NaLaOsH6 in F-43m
functional: hybrid DFT (HSE06)
remark: without LO-TO splitting
ω_max(Γ): 1956 cm-1

Ta3As in Pm-3n, #223
functional: DFT (PBEsol)
remark: without LO-TO splitting
ω_max(Γ): 239 cm-1

Sn4AsI5 in C2/m, #12
functional: DFT (PBEsol)
remark: without LO-TO splitting
ω_max(Γ): 146 cm-1

In2Te5 in C2/m, +0.75% uniaxial strain along [010]
functional: HSE06+D3(BJ)
remark: without LO-TO splitting
ω_max(Γ): 211 cm-1

Ga5AlP5As in P3m1, #156
functional: DFT (r2SCAN)
remark: without LO-TO splitting
ω_max(Γ): 450 cm-1

MgTaAu2 in Pmmm
functional: DFT (r2SCAN)
remark: without LO-TO splitting
ω_max(Γ): 240 cm-1

InAlSe2 in C2/m, on the lattice of InAlS2
functional: DFT (PBEsol)
remark: without LO-TO splitting
ω_max(Γ): 474 cm-1

Ga5NAs4 in I-4m2, #119
functional: PET-MAD-S 1.6 (machine-learned potential)
remark: without LO-TO splitting
ω_max(Γ): 464 cm-1

Ag2Ga2SSe3 in C2, #5
functional: DFT (PBEsol)
remark: without LO-TO splitting
ω_max(Γ): 331 cm-1

Co2HfSi2 in I4/mmm, #139, (110) in-plane biaxial strain of +1%
functional: DFT (PBEsol)
remark: without LO-TO splitting
ω_max(Γ): 516 cm-1

PbRuF6 in R-3, #148
functional: DFT (PBEsol)
remark: without LO-TO splitting
ω_max(Γ): 586 cm-1

CrMo2Co6Zn3 in Cmmm, #65, constrained to the CrMo2Ir6Zn3 lattice
functional: DFT (PBEsol)
remark: without LO-TO splitting
ω_max(Γ): 230 cm-1

NiAu4Ag in P4/mmm, #123
functional: MACE-MPA-0 (machine-learned potential)
remark: without LO-TO splitting
ω_max(Γ): 178 cm-1

BaMgSiSn2 in I-4m2, #119
functional: DFT (PBEsol)
remark: without LO-TO splitting
ω_max(Γ): 238 cm-1

Ti4S5Te3 in P3m1
functional: r²SCAN+D3(BJ)
remark: without LO-TO splitting
ω_max(Γ): 372 cm-1

Li3NbO4 in I4/mmm
functional: DFT (PBEsol)
remark: without LO-TO splitting
ω_max(Γ): 685 cm-1

ordered Mg0.5Hg0.5O in R-3m, #166, uniaxial strain ∥ [1-100]: +1%
functional: DFT (r2SCAN)
remark: without LO-TO splitting
ω_max(Γ): 678 cm-1

NbAl2 in P6/mmm, #191
functional: hybrid DFT (HSE06)
remark: without LO-TO splitting
ω_max(Γ): 376 cm-1

LaCuAl2Ga in I4mm, +3% biaxial strain in the (001) plane
functional: hybrid DFT (HSE06)
remark: without LO-TO splitting
ω_max(Γ): 276 cm-1

NaIrS2 in P-3m1, #164
functional: PET-OMat-S (machine-learned potential)
remark: without LO-TO splitting
ω_max(Γ): 342 cm-1

CaScCu2Ge2 in P-3m1, #164
functional: hybrid DFT (HSE06)
remark: without LO-TO splitting
ω_max(Γ): 247 cm-1

CaPdGa6 in P4/mmm, #123
functional: DFT (PBEsol)
remark: without LO-TO splitting
ω_max(Γ): 256 cm-1

MgCd3S3Se in P3m1, #156, under 3 GPa
functional: hybrid DFT (HSE06)
remark: without LO-TO splitting
ω_max(Γ): 338 cm-1

BiCuO4 in Cmmm, #65, (001) in-plane biaxial strain of -1%
functional: HISS
remark: doubtful: it relaxed to a cell whose proportions differ from the given one's by over 8%; without LO-TO splitting
ω_max(Γ): 795 cm-1

Mg2Zn3SSe4 in R3m, #160, (10-10) in-plane biaxial strain of +0.8%
functional: DFT (r2SCAN)
remark: without LO-TO splitting
ω_max(Γ): 334 cm-1

HP-Bi2O3 in P31c, +1.6% biaxial strain in the (10-10) plane
functional: DFT (r2SCAN)
remark: without LO-TO splitting
ω_max(Γ): 570 cm-1

PbMgSnS3 in Imm2, #44
functional: DFT (r2SCAN)
remark: without LO-TO splitting
ω_max(Γ): 252 cm-1

SrRuO3 in I4/mcm, -2% uniaxial strain along [001]
functional: DFT (PBEsol)
remark: doubtful; without LO-TO splitting
ω_max(Γ): 724 cm-1

Mg7S2Se3Te2 in R3m, -1% biaxial strain in the (0001) plane
functional: DFT (r2SCAN)
remark: without LO-TO splitting
ω_max(Γ): 394 cm-1

ordered LuP0.75Sb0.25 in Cmmm, #65
functional: PET-OMat-S (machine-learned potential)
remark: without LO-TO splitting
ω_max(Γ): 296 cm-1

TaTiSi2P2 in P4mm, #99
functional: DFT (PBEsol)
remark: without LO-TO splitting
ω_max(Γ): 475 cm-1

Zr2CuAs4 in P-4m2, +0.75% biaxial strain in the (001) plane
functional: DFT (r2SCAN)
remark: without LO-TO splitting
ω_max(Γ): 228 cm-1